First-principles data

RPBE//r2SCAN+rVV10 gives the reaction Cl* + H* → HCl(g) (recombinative desorption) at neighbouring atoms of two dimers in one row (Si-Cl and Si-H) on otherwise H-covered silicon(001)-2×1, strained by +1.5% in-plane (lateral cell area of 2.44 nm²) (remark: r2SCAN+rVV10 missed its lab check on barriers; a lower path may exist) an activation energy barrier (E_a) of 2.70 eV, an energy barrier of the reverse surface reaction, from adsorbed products of -0.13 eV and an E_a,overall incl. desorption (largest energy increase from any state to a later one) of 2.83 eV.
r2SCAN+rVV10 predicts that the reaction BCl3(g) → BCl2* + Cl* (dissociative adsorption; BCl2 goes to the Ge atom and Cl to the Si atom) at neighbouring atoms of two dimers in one row (bare Si and bare Ge) on otherwise H-passivated Si(001)-2×1 surface (lateral cell area of 2.36 nm²) (remark: this method missed its lab check on barriers; no saddle was found) has an activation energy from the start of the reaction path of 0.00 eV.
HSE06-D3(BJ)//r2SCAN+rVV10 predicts that the reaction O-SiHMe2* + H → O-SiHMe(CH2)* + H2 (hydrogen abstraction by a radical; following O-H* + SiH2Me2 → O-SiHMe2* + H2; the grafted Si is bonded to one O of the surface) on OH-terminated α-cristobalite SiO2(101) with 4.9 OH nm⁻² as single silanols (lateral cell size 1.63 nm²) (remark: not checked against measurements) has a ΔE‡ relative to the adsorbed reactants of 0.41 eV, a ΔE‡ relative to separated reactants of 0.37 eV, a reverse energy barrier from the product state before desorption of 0.37 eV and an overall ΔE‡ including the desorption step (greatest rise from any state to any that follows it) of 0.41 eV.
r2SCAN+rVV10 predicts that the reaction Mo(PhEt)2 → C16H19Mo* + H* (by C-H scission; Mo(PhEt)2 = bis(ethylbenzene)molybdenum) at a full inhibitor layer of pyridine (bound by pyridine → C5H4N* + ½ H2; 4.6 per nm²), less one molecule per cell, on bare Mo(110) (1.54 nm² cell) (remark: not checked against measurements; a spectator ligand has slipped on or left its metal) has an energy barrier with respect to the adsorbed state of 1.90 eV.
rev-vdW-DF2//r2SCAN+rVV10 gives the etch step (*Ge)2(*GeH)GeF + H2O(g) → (*Ge)2GeF(OH) + *GeH2 (H2O breaking the Ge-Ge dimer bond) on H/Ge(100)-(2×1) with H-Ge-Ge-H dimers (1.28 nm² slab model) (remark: r2SCAN+rVV10 missed its lab check on barriers) a reaction barrier measured from the adsorbed initial state of 0.95 eV, an E(TS) − E(separated reactants) of 0.62 eV and a reverse barrier height of 0.81 eV.
RPBE//r2SCAN+rVV10 predicts that the reaction In(CH3)3(g) → In(CH3)2* + CH3* (dissociative adsorption) at two atoms of one trimer (bare As and bare As) on (2×2) reconstruction of clean GaAs(111)B (lateral cell area of 1.66 nm²) (remark: r2SCAN+rVV10 missed its lab check on barriers) has an activation energy with respect to the adsorbed reactant of 1.43 eV, an apparent activation energy (TS relative to the separated reactants) of 1.70 eV and a ΔE‡_overall, largest rise from any state to a subsequent one of 1.70 eV.
r2SCAN+rVV10 gives the etch step (*N)3Si(NH2) + HF(g) + H2O(g) → (*N)3SiF + H2O(g) + NH3(g) (HF replacing NH2, with H2O as the proton's relay) on amorphous Si3N4 with 4.3 NH2 and 4.3 NH per nm² (at the Si that starts bonded to N at 1.72, N at 1.75, N at 1.77 and N at 1.77 Å, whose 1.72 Å bond breaks, 1.16 nm² cell) (remark: this method missed its lab check on barriers; a barrierless path may exist; a higher saddle may lie on the way; its edge-sharing tetrahedra may be unusually reactive; one patch of a glass that a learned potential made; one site of one small amorphous model; the saddle covers only a later part of the step; the surface is metastable, as it has a lower form) a reaction barrier measured from the adsorbed initial state of 0.95 eV, an E(TS) − E(separated reactants) of -0.74 eV and an effective activation energy E_a,eff (largest rise from any state to any subsequent state, desorption included) of 0.99 eV.
optB88-vdW//r2SCAN+rVV10 gives the reaction SiMe2(tBu)(NMe2) → C8H20NSi* + H* (by C-H scission, with the H going to the surface's N; SiMe2(tBu)(NMe2) = (tert-butyl)(dimethylamino)dimethylsilane) on bare TiN(100) (1.16 nm² cell) (remark: r2SCAN+rVV10 missed its lab check on barriers) an energy barrier with respect to the adsorbed state of 1.20 eV and an apparent barrier (transition state vs. separated reactants) of 0.14 eV.
ωB97M-V//r2SCAN+rVV10 gives the reaction O-H* + O-ZrCl3* → (O)2ZrCl2* + HCl (later ligand exchange; following O-H* + ZrCl4 → O-ZrCl3* + HCl; the grafted Zr is bonded to one O and one OH of the surface) on amorphous InGaZnO4 with 6.9 OH/nm² (lateral cell area of 1.16 nm²) (remark: r2SCAN+rVV10 missed its lab check on barriers; a higher saddle may lie on the way; a lower path may exist; no saddle was found; one patch of a glass that a learned potential made) an activation energy barrier (E_a) of 1.43 eV.
optB88-vdW//r2SCAN+rVV10 predicts that the reaction MoO2Cl2 → MoO2Cl* + Cl* at a full inhibitor layer of pyridine (bound by pyridine → C5H4N* + ½ H2; 4.7 per nm²) on bare Cu(111) surface (slab cell with a surface area of 1.48 nm²) (remark: not checked against measurements; the adsorbed precursor is ionized, so this holds only at about one per cell; the inhibitors move aside, over an unknown barrier) has an energy barrier with respect to the adsorbed state of 1.86 eV.